DFT results

Crystal, Space group, System, Method, Remark, Formation enthalpy [eV]
Ca₂Cu₂Ag, C2/c, "V_Ca× defect, Ca-rich", DFT-r2SCAN, ends as Cu on Ca's site beside a vacancy of Cu, 1.7
SrCa₂Pd₂Pt₇, R-3m, "V_Pt× defect, Wyck. 18h, x/a = 0.17, y/b = 0.83, z/c = 0.25, Pt-rich chemical potentials", DFT-r2SCAN, ends as Pd on Pt's site beside a vacancy of Pd, 1.3
In₈As₇P, F-43m, "V_In× defect, Wyckoff position 16e at (0.13, 0.13, 0.13), In-rich limit", r²SCAN+rVV10, ends as As on In's site beside a vacancy of As, 3.2
ZnPtF₆, R-3, "V_Pt× defect, Pt-rich", DFT-r2SCAN, ends as Zn on Pt's site beside a vacancy of Zn, 8.2
SrMgPd, Pnma, "V_Sr× defect, Sr-rich", DFT-r2SCAN, ends as Mg on Sr's site beside a vacancy of Mg, 1.8
LaFeSi2, Cmcm, "neutral La vacancy, La-rich", DFT-r2SCAN, -, 4.5
TeSeO₄, Cc, "V_Se× defect, Se-rich", DFT-r2SCAN, -, 3.5
CuPt-ordered In₂AsP, -, "V_In× defect, 3a site (0, 0, 0), In-rich conditions", r²SCAN+rVV10, ends as As on In's site beside a vacancy of As, 3.4